DFT results

crystal & symmetry & case & method & WF [eV] \\
\hline
Ba2CoN2 & - & thin (001)-oriented layer, thickness t ≈ 13 Å (ordered-cell indices), P substitution at the outermost N sites & DFT (LDA) & 1.68 \\
MoAl2 & Cmcm & (001)-oriented surface, slab thickness = 11.0 Å & DFT-r2SCAN & 4.29 \\
MgYAuAg & - & (110) film, about 7 Å thick & DFT-PBEsol & 3.50 \\
Ta4GaAlC2 & P-6m2 & (11-20)-oriented surface, slab thickness = 6.2 Å & r2SCAN+D3(BJ)-ATM & 3.78 \\
Y2Ni2Ga & Immm & (100)-oriented surface, slab thickness = 4.1 Å & HSE12s & 3.29 \\
LaScCu4 & P6/mmm & (10-10)-oriented surface, slab thickness = 11.0 Å & rev-vdW-DF2 & 4.24 \\
MgGa2 & P63/mmc & (0001) surface, 13.6 Å film & DFT-r2SCAN & 4.66 \\
Nb2RhCo2 & P4/mbm & (100)-oriented surface, slab thickness = 10.1 Å & BEEF-vdW & 4.25 \\
SrAuZnSi2 & I-4m2 & (100)-oriented surface, slab thickness = 8.5 Å & DFT-HSE06 & 3.60 \\
Au6Ag5In & - & thin (001)-oriented layer, film thickness ca. 12 Å, Miller indices {110} referred to the underlying tetragonal lattice & SG4 & 4.49 \\
FeIrGa & P-62m & (10-10)-oriented surface, slab thickness = 10.3 Å & optPBE-vdW & 5.03 \\
CaMg2Zn9 & C2/m & (100)-oriented surface, slab thickness = 8.5 Å & DFT-PBEsol & 4.22 \\
Sc5Ru4In & P4/mmm & (101)-oriented surface, slab thickness = 6.3 Å & r2SCAN+rVV10 & 3.65 \\
Y5PdIn4 & P4/mmm & (101) surface, 6.9 Å film & DFT-r2SCAN & 3.64 \\
TaWSe4 & Pmma & 2D sheet, number of layers: 2 & DFT-r2SCAN & 5.48 \\
Y6MoSb2 & P-62m & (10-10)-oriented surface, slab thickness = 7.0 Å & BEEF-vdW & 3.20 \\